Formula	Space group	Case	Theory	Remark	Result
Ca2HgBr6	C2/m	2D sheet, 3 ML	r2SCAN+D3(BJ)-ATM	doubtful	reciprocal of the direction-averaged inverse hole effective mass 0.886 m_0
CsBr2F	P4/mmm	-	HISS	-	CBM effective mass 0.45 m_0
W3Mo3Ni2	P4mm	neutral Ni vacancy (next to 8 Mo and 4 W), 32 atoms per supercell	BLYP	-	density of states N(E) averaged over approximately E_F ± 0.4 eV 0.885 states/eV per atom
Mo2SSe2Te	Cm	2D sheet, 3 ML	HSE06+D3	-	computed band gap E_g 1.33 eV